Calculated properties

interstitial H near the interface of pseudomorphic Al0.25Ga0.75As on GaAs(001) (5.6 Å into the Al0.25Ga0.75As from interface 1, bonded to 1 As + 1 Ga at charge +1, bonded to 1 Al at charge -1, Fermi level at the VBM of GaAs, against H2 molecules) was studied in DFT (r2SCAN) (remark: one site in one model; not checked against measurements), where its formation energy, charge state +1 equals 1.01 eV, its formation energy, charge state 0 equals 1.91 eV and its formation energy, charge state -1 equals 1.95 eV.

Within r²SCAN+rVV10//rev-vdW-DF2, SiH2Cl on Ni/Si-terminated NiSi(111) with preadsorbed Cp (1.9 nm⁻²) (1.54 nm² surface supercell) (remark: the same calculation in rev-vdW-DF2 missed its lab check on clean surfaces) is found to have an E_form (ref. SiH4(g), HCl(g), H2(g)) of -1.94 eV.

Within RPBE//rev-vdW-DF2, Ru(CO) adsorbed on Ru(0001) with an N precoverage of 3.9 nm⁻² (1.02 nm² surface supercell) (remark: the same calculation in rev-vdW-DF2 missed its lab check on clean surfaces; the search may have missed a lower arrangement of the layer) is found to have a formation energy w.r.t. Ru(s) + CH4(g) + H2O(g) + H2(g) of 2.82 eV and a change in adsorption energy relative to the clean surface (positive = weaker binding) of 0.29 eV.

Within RPBE on r²SCAN geometries, niobium vacancy in amorphous Ni60Nb40 (avg. over sites) (remark: not checked against measurements; a learned potential made the glass; only 2 sites gave a value; sites were chosen for an easy hop of the host's atom) is found to have an E_f (vs. bulk Nb) of 2.28 eV.

EtCp adsorbed on Al/Ir-terminated IrAl(110) was studied in rev-vdW-DF2 (remark: this method missed its lab check), where its formation energy with CH4(g) and H2(g) as reference states equals 5.65 eV.

CHOH adsorbed on Mo(110) with an Cl precoverage of 5.3 nm⁻² (1.12 nm² surface supercell) was studied in rev-vdW-DF2 (remark: this method missed its lab check on clean surfaces), where its E_form (ref. CH4(g), H2O(g), H2(g)) equals 1.40 eV.

interstitial F in amorphous In-Ga-Zn oxide (In:Ga:Zn = 4:1:1) (at a site where it rests at charge -1 as a fluoride ion, with F bonded to In at 2.11 Å, In at 2.18 Å, Fermi level at the conduction band minimum, against ½F2) was studied in DFT (r2SCAN) (remark: a learned potential made the glass; not checked against measurements; one site in one model), where its formation energy of the defect in the -1 charge state equals -3.22 eV.

Within HISS, fluorine substituting for oxygen in amorphous indium gallium zinc oxide (In:Ga:Zn = 2:1:2) (O position, pre-defect bond distances (Å): 1.94 (Ga), 1.98 (Zn), 1.99 (Zn), 2.22 (In), E_C − E_F = 0, ref. ½F2 and ½O2) (remark: a learned potential made the glass; not checked against measurements; one site in one model; in a larger cell the conduction band may take its electrons) is found to have a formation energy of the defect in the -1 charge state of 1.66 eV.

F interstitial in amorphous In-Ga-Zn-O (In:Ga:Zn = 5:1:6) (site where it relaxes to a fluoride ion in the -1 charge state, F coordinated to two Zn (2.07, 2.11 Å) and one In (2.20 Å), Fermi level at the CBM, referenced to ½F2) was studied in HISS (remark: a learned potential made the glass; not checked against measurements; one site in one model), where its formation energy of the defect in the -1 charge state equals -3.90 eV.

Within hybrid DFT (HSE06), chlorine substituting for oxygen in amorphous indium gallium zinc oxide (In:Ga:Zn = 1:1:4) (O site coordinated by one Ga (1.84 Å), two Zn (1.99, 2.25 Å) and one In (2.18 Å) in the pristine host, Fermi level at CBM, relative to ½Cl2 and ½O2) (remark: a learned potential made the glass; not checked against measurements; one site in one model) is found to have a formation energy of the defect in the +1 charge state of 2.05 eV and a formation energy of the defect in the -1 charge state of 2.85 eV.

an interstitial O2 molecule in amorphous In-Zn oxide (In:Zn = 1:3) (at a site beside a void where it rests at charge 0 as a triplet O2 molecule, with O bonded to no metal, and O bonded to no metal, Fermi level at the conduction band minimum, against O2 gas) was studied in hybrid DFT (HSE06) (remark: a learned potential made the glass; not checked against measurements, and a related check on crystals missed; without dispersion; one site in one model), where its formation energy of the defect in the 0 charge state equals 1.39 eV, its formation energy of the defect in the -1 charge state equals 1.09 eV and its formation energy of the defect in the -2 charge state equals 0.72 eV.

Within RPBE//rev-vdW-DF2, Mo(N(CH3)2) adsorbed on Si-terminated hexagonal MoSi2(10-11) (remark: the same calculation in rev-vdW-DF2 missed its lab check) is found to have a formation energy w.r.t. Mo(s) + CH4(g) + NH3(g) + H2(g) of 2.12 eV.

Within DFT (r2SCAN), interstitial O in non-crystalline InGaZnO4 (at a site where it rests at charge 0 as a peroxide ion, with O bonded to Ga at 1.94 Å, Ga at 2.32 Å, and O bonded to Ga at 1.89 Å, Zn at 2.27 Å, Zn at 2.36 Å, Fermi level at the conduction band minimum, against ½O2) (remark: a learned potential made the glass; not checked against measurements, and a related check on crystals missed; one site in one model) is found to have a formation energy of the defect in the 0 charge state of 0.97 eV and a formation energy of the defect in the -2 charge state of -0.91 eV.

an O vacancy near the interface of amorphous SiO2 on single-layer MoS2 (2-coordinate site (bonded to Si) in a-SiO2, 1.8 Å away from interface 1, electron chemical potential at the single-layer MoS2 VBM, O2 molecules as reservoir) was studied in HSE06+D3(BJ) (remark: one site in one model; not converged with the cell's size; not checked against measurements), where its formation energy, charge state +1 equals 6.12 eV.

Within DFT (r2SCAN), F on O's site in amorphous In-Ga oxide (In:Ga = 1:5) (at an O site originally bonded to Ga at 1.87 Å, Ga at 1.89 Å, In at 2.13 Å, Fermi level at the conduction band minimum, against ½F2 and ½O2) (remark: a learned potential made the glass; not checked against measurements; one site in one model) is found to have a formation energy of the defect in the +1 charge state of -0.54 eV and a formation energy of the defect in the -1 charge state of 0.84 eV.

A neutral Nb vacancy defect (VNb) in niobium mononitride (space group P-6m2, No. 187) (chemical potentials bounded by the elemental phases or spontaneous vacancy formation, competing compounds not considered) was studied in DFT (r2SCAN) (remark: not checked against measurements), where its E_f (Nb-rich) equals 3.69 eV and its E_f (N-rich) equals 1.03 eV.